r2SCAN with semicore states predicts that a Zn atom (bonded to 3 O at 1.82 to 2.06 Å) in amorphous InGaZnO4 of low density (5.53 g/cm³) (defect-free, quenched sample 2) (remark: such values missed their lab check; a learned potential made the glass) has a ⁶⁷Zn NQCC (C_Q) of -51.9 MHz.

r2SCAN meta-GGA gives a Zn atom (bonded to 4 O at 1.96 to 2.03 Å) (the lower in coupling of 2 such) in amorphous In-Zn oxide (In:Zn = 1:3) (defect-free, quenched sample 4) (remark: such values missed their lab check; a learned potential made the glass) a ⁶⁷Zn NQCC (C_Q) of 9.2 MHz and an electric field gradient asymmetry parameter of 0.61.